r2SCAN run on Ag3 Ni3 Sn2 [P-6m2] finished: electronic DOS in a window of about ±0.2 eV centered on the Fermi energy = 0.583 states/eV per atom
PBE run on CsCl-type InRh finished: electronic DOS in a window of about ±0.2 eV centered on the Fermi energy = 0.561 states/eV per atom, average band velocity magnitude at E_F = 4.074 10⁵ m/s
PBEsol run on CsCl-type PdMn (remark: not the ground state) finished: electronic DOS in a window of about ±0.2 eV centered on the Fermi energy = 0.585 states/eV per atom, spin polarisation in the vicinity of the Fermi level = -55.25 %, C11 = 147.1 GPa, C12 = 156.5 GPa, C44 = 93.44 GPa, largest on-site spin moment = 3.871 μ_B; vs experimental value: PdMn (P4/mmm): ordered moment 4.4 μB (for Mn, neutron diffraction)
PBE+rVV10L run on Mn1 Os1 Sc1 V1 [F-43m] (remark: doubtful) finished: electronic DOS in a window of about ±0.2 eV centered on the Fermi energy = 0.684 states/eV per atom, average band velocity magnitude at E_F = 3.642 10⁵ m/s, spin polarisation in the vicinity of the Fermi level = -60.61 %, largest on-site spin moment = 1.405 μ_B
PBEsol run on Pd1 Si1 [Pmmn], under 1.5 GPa finished: electronic DOS in a window of about ±0.2 eV centered on the Fermi energy = 0.243 states/eV per atom, average band velocity magnitude at E_F = 7.310 10⁵ m/s, H − H(Pnma) = 28.58 meV atom⁻¹
PBEsol run on delafossite AgCrO2 [R-3m] finished: electronic DOS in a window of about ±0.2 eV centered on the Fermi energy = 0.593 states/eV per atom, average band velocity magnitude at E_F = 1.714 10⁵ m/s, spin polarisation in the vicinity of the Fermi level = 85.08 %, largest on-site spin moment = 2.256 μ_B
TPSS run on CoNi2Sn6 [I4/mmm] finished: electronic DOS in a window of about ±0.2 eV centered on the Fermi energy = 0.400 states/eV per atom
r2SCAN run on Ag1 Au1 Co2 [P-6m2], ε_[1-100] = +1.5%, uniaxial finished: electronic DOS in a window of about ±0.2 eV centered on the Fermi energy = 0.639 states/eV per atom, spin polarisation in the vicinity of the Fermi level = -56.62 %, largest on-site spin moment = 2.049 μ_B